Simulation summary

Calculations on an O vacancy near the interface of SiO2 on Si3N4 (model 2) (0.6 Å into the amorphous SiO2 from interface 1, at a site bonded to 2 Si) with TASK (remark: one site in one model; one charge is only metastable; the same calculation in HSE06 missed its lab check) yield a transition level above valence band of amorphous Si3N4 (-1/-2) of 4.58 eV.